First-principles data

| Formula | Space group | Method | Result |
|---|---|---|---|
| Sr₃SnS₄ | Pmmm, No. 47 | r2SCAN+rVV10 | minimum Sn–S interatomic distance 2.97 angstrom; minimum Sr–S interatomic distance 2.97 angstrom |
| Sc₂NH₂ | P3̄m1, No. 164 | r²SCAN | minimum Sc–H interatomic distance 2.05 angstrom; minimum Sc–N interatomic distance 2.25 angstrom |